TiRhCuSn (F-43m) | MN15 | volume: 15 A^3/atom
SnTiTe4 (P2221) | DFT-PBEsol | formation energy: -0.3 eV atom⁻¹